## Li2Ba2SbBi (space group P-6m2), (11-20) surface, 4.9 Å film
PET-OMat-S (machine-learned potential) results
surface formation energy: 0.47 J/m²

## monoclinic In3Ga4PAs6 (space group Cm), Zn_{Ga} defect (site 3 of 4), substituted fraction x = 1/12
optB88-vdW results
remark: doubtful: it includes the strain energy of another functional's geometry
substitution energy: 0.54 eV

## Rb2NaRhBr6 (space group P-3m1), neutral Rb vacancy, 30-atom cell
HSE06 results
total spin magnetic moment of the cell: 1 μ_B
maximum local spin moment: 0.237 μ_B

## orthorhombic Sc4AgAl3 (space group Pmmm), Al_{Sc}⁰ defect (next to 4 Ag and 4 Al), 32-site supercell, all Δμ = 0 relative to the elemental phases
SevenNet-l3i5 (machine-learned potential) results
formation energy: 0.42 eV

## monoclinic Ag4Cu (space group C2/m)
BEEF-vdW results
theoretical bandgap: 0.00 eV

## cubic Mn23C6 (space group Fm-3m), Fe_{Mn} defect (3-fold site), substituted fraction x = 1/23
MACE-MPA-0 (machine-learned potential) results
substitution energy: 0.42 eV

## OsSbTe (space group P21/c), (010) surface, 9.8 Å film
PBEsol results
E_vac − EF: 4.58 eV

## LaIrNi2 (space group R3m), (11-20) surface, 4.2 Å film
PET-OMat-S (machine-learned potential) results
surface formation energy: 1.50 J/m²

## (001) orthorhombic Mg5Pt6In surface (space group Immm), film thickness 12.5 Å
LDA results
E_vac − EF: 4.13 eV

## (11-20) trigonal Y3C2 surface (space group P-3m1), film thickness 5.4 Å
HSE06 results
remark: doubtful: it includes the strain energy of another functional's geometry
surface formation energy: 1.66 J/m²

## RhPoBr (space group C2/m)
rVV10 results
cell volume per atom: 26.7 Å3/atom

## monoclinic Ca2PtAu (space group P21/m)
PBEsol results
average DOS within approximately ±0.2 eV of the Fermi level: 0.338 states/eV per atom
arithmetic mean of the Voigt and Reuss shear moduli: 25.61 GPa
Young's modulus E in the Hill approximation: 67.45 GPa
Poisson's ratio (Hill): 0.317
polycrystalline longitudinal sound velocity: 3.364 km s⁻¹
transverse sound velocity vt of the polycrystalline aggregate: 1.742 km s⁻¹

## rhombohedral Sr2BiI (space group R-3m)
PBEsol results
cell volume per atom: 39.5 Å3/atom

## (010) monoclinic PtAg3 surface (space group C2/m), film thickness 4.2 Å
r²SCAN+SOC results
average DOS within approximately ±0.2 eV of the Fermi level: 0.415 states/eV per atom

## trigonal TiSe2 (titanium diselenide) (space group P-3c1), freestanding sheet, 2-layer-thick film
r²SCAN+D3(BJ) results
E_vac − EF: 5.50 eV

## (110) tetragonal Ti8Ta surface (space group I4/mmm), film thickness 6.1 Å
HSEsol results
E_vac − EF: 4.00 eV

## Y3ZnGa2 (space group P-3m1), (10-10) surface, 4.3 Å film
LDA results
E_vac − EF: 3.41 eV

## trigonal TaSn2SSe5 (space group P3m1)
rMS-RPBEl results
average DOS within approximately ±0.4 eV of the Fermi level: 0.230 states/eV per atom

## (100) orthorhombic Ca2CdBi2 surface (space group Cmc21), film thickness 4.7 Å
HSE06 results
theoretical bandgap: 0.96 eV

## KInCl3 (space group R3)
SevenNet-l3i5 (machine-learned potential) results
elastic constant C44: 6.56 GPa
Poisson's ratio (Hill): 0.357

## (100) orthorhombic MgGa surface (space group Cmcm), film thickness 9.8 Å
PBEsol results
remark: doubtful
average DOS within approximately ±0.2 eV of the Fermi level: 0.313 states/eV per atom

## monoclinic GaAl4InP3Sb3 (space group Pm)
PET-MAD-S 1.6 (machine-learned potential) results
ΔEf: -0.39 eV per atom

## rhombohedral CaTi4O8 (space group R-3m), Vac_{O}⁰ defect (site 2 of 2), supercell of 26 atoms
HSE06 results
average DOS within approximately ±0.4 eV of the Fermi level: 0.243 states/eV per atom

## (11-20) trigonal Pb3Se2Te surface (space group P-3m1), film thickness 4.4 Å
r²SCAN+rVV10 results
remark: doubtful: it includes the strain energy of another functional's geometry
surface formation energy: 0.34 J/m²